Computed values

formula  space group  case  functional  result  lab value
AlB₃N₃P  Cm  -  PBE+D3(BJ)  density of states within about 0.4 eV of the Fermi level 0.115 states/eV per atom  -
lead titanium tin oxide (Pb₂TiSnO₆)  P4/mmm  on the lattice of Ba2TiSnO6  DFT (PBE)  calculated smallest direct gap 1.876 eV  -
diamond cubic silicon  -  -  DFT (PBE)  shear modulus (Hill average) 62.69 GPa; Young's modulus (Hill average) 152.3 GPa; elastic constant C11 153.2 GPa; elastic constant C12 56.80 GPa; elastic constant C44 74.76 GPa  shear modulus 65 GPa (single crystal, approximate), Young's modulus 170 GPa (single crystal, bulk value), C11 167.72 GPa, C12 65 GPa (298 K), C44 79 GPa (A4 (diamond), single crystal)
thallium tungsten oxide (TlW₆O₁₈)  P6mm  -  PET-MAD-S 1.6 (machine-learned potential)  volume 14.5 Å³/atom  -
tantalum zirconium carbide (Ta₃Zr₂C₅)  I4/mmm  -  DFT (r2SCAN)  density 11.00 g/cm³; mean distance to the nearest neighbour 2.230 Å; lattice constant a 3.227 Å; lattice constant c 22.77 Å; mean distance from the Zr site to its 6 nearest neighbours 2.307 Å  -
ordered In₀.₅Ga₀.₅P  P3m1  -4.5% biaxial strain in the (0001) plane  GW (G₀W₀@PBE)  calculated band gap 1.31 eV  unstrained In0.5Ga0.5P (phase not stated): band gap 1.86 eV (lattice-matched to GaAs; varies with ordering)
zirconium tantalum carbide (ZrTa₃C₄)  R3̄m  -  DFT (r2SCAN)  density of states within about 0.2 eV of the Fermi level 0.271 states/eV per atom  -
HfZr₂CN₂  C2/c  -  PET-OMAD-S (machine-learned potential)  shear modulus (Hill average) 151.1 GPa; Young's modulus (Hill average) 373.4 GPa; highest zone-centre vibration of the computed cell 624.4 cm⁻¹; energy relative to the Imm2 order -1.050 meV/atom  -
magnesium zinc oxide (MgZn₂O₃)  P3m1  -1.5% biaxial strain in the (10-10) plane  MACE-MPA-0+D3(BJ) (machine-learned potential)  energy relative to the unstrained cell 2.916 meV/atom; mean in-plane stress, positive in tension -2.561 GPa  -
Y2PdInSn4  P4/mmm  -  DFT (PBEsol)  volume 22.8 Å³/atom  -
Sr2HfZrO6  P4/mmm  at 10 GPa  GW (G₀W₀@PBE)  calculated smallest direct gap 5.385 eV  -
Pd3Co3Si2Ge  Pm  -  MACE-MPA-0 (machine-learned potential)  shear modulus (Hill average) 60.18 GPa; Young's modulus (Hill average) 162.5 GPa; Poisson's ratio (Hill average) 0.350; longitudinal speed of sound in a polycrystal 5.449 km/s; transverse speed of sound in a polycrystal 2.616 km/s; elastic Debye temperature 371.4 K  -